Calculated properties

compound & case & functional & remark & initial mean ICOHP of the Si–N back bonds that survive modification, for surface Si that ends up lifted and bonded to 1 added F [eV] & mean ICOHP of unbroken Si–N backbonds after surface modification (lifted surface Si bound to 1 added F) [eV] \\
\hline
NH2/NH-terminated a-Si3N4 with 5.2 HF/nm² adsorbed (rearranged structure) & cell area 1.16 nm² & r²SCAN+rVV10 & a rebuilt layer, which a real surface needn't reach; from a provisional projection; one patch of a glass that a learned potential made & -7.85 & -8.52 \\